First-principles data

YZrGa₄ in Immm
functional: DFT-r2SCAN
cell volume per atom: 19 Å^3/atom

ThNiSi in I4₁md
functional: DFT-r2SCAN
occupation n_3p per Si atom: 3.0
DOS-weighted average of E − EF over occupied Si 3p states: -2.59 eV

C₂₀H₁₈Cl₄N₈Pd₂ in P-1
functional: r2SCAN+rVV10
splitting of the top two valence bands: 0.04 eV

La2MgRh4Sb3 in P-4m2
functional: DFT-r2SCAN
cell volume per atom: 21 Å^3/atom

MgCrSF₅ in P-1
functional: r2SCAN+U
shear modulus: 33.8 GPa
Young's modulus: 83.5 GPa
ν: 0.24
density ρ: 3.11 g/cm³
B: 50.9 GPa
elastic anisotropy (universal index): 0.84

NaMgRhF6 in P-31c
functional: DFT-r2SCAN
calculated electronic band gap: 2.8 eV

Tl₂U₂O₇ in C2/m
functional: DFT-r2SCAN
electron m* (∥ a): 2.4 m_e
conduction-band effective mass along b: 2.9 m_e

NiFe₂(PO₄)₃ in R-3c
functional: r2SCAN+U
cell volume per atom: 12 Å^3/atom